Computed values

The manganese–boron complex (Mn_Ga–B_Ga) in wurtzite GaN (charge +2, spin 1, about Cs symmetry, nucleus: Ga with 4 N at 1.92 to 2.00 Å, 3.16 Å from the atom with the most spin, mean of 2 alike) was studied in r²SCAN on HSE06 geometries (remark: the isotropic part lacks core polarization; in a test radical the isotropic part was over 25% off the all-electron value), where its Fermi contact term for ⁶⁹Ga equals 34.0 MHz and its anisotropic part (A∥ − a_iso)/2 of the ⁶⁹Ga hyperfine interaction equals 2.45 MHz.